Computed values

formula	space group	case	functional	result	expt.
orthorhombic GeSi₃O₈	Cmmm	-	DFT-PBEsol	direction-averaged hole mass mh (harmonic mean) 1.240 m0	-
cubic RuSi₂	Fm3̄m	-	DFT-PBEsol	density of states within about 0.2 eV of the Fermi energy 0.747 states/eV per atom; Fermi velocity averaged over the Fermi surface 5.576 10⁵ m/s	-
Cu2ZnSnO4	P-3m1	at 8 GPa	DFT-PBEsol	magnetic moment 0.00 Bohr magnetons per atom	-
rhombohedral BiFeO₃	R3m	-	LDA+U	magnetic moment 1.00 Bohr magnetons per atom	BiFeO3 (perovskite): saturation moment per atom = 0.01 μB (in a saturating field, 5 K, weak ferromagnetism of canted antiferromagnet, epitaxial film, SQUID magnetometry)